Q: What does rev-vdW-DF2 give for Mo–Cl bond scission in surface-bound Mo((CH<sub>3</sub>)<sub>3</sub>CN)2Cl<sub>2</sub>, yielding Mo((CH<sub>3</sub>)<sub>3</sub>CN)2Cl* and Cl*, on a (110) molybdenum surface with 11.4 coadsorbed H atoms per nm² (periodic surface cell of 1.75 square nanometres) (remark: this method missed its lab check on clean surfaces' barriers; the barrier may be too high, as the path starts above the reactants' lowest state; the clean surface's value is doubtful)?
A: The energy of the transition state less that on the clean surface, both relative to the gas is 1.75 eV.